Compound; Space group; Theory; Calculated bandgap energy [eV]
InAl3As4; I-42m; DFT-HSE06; 2.16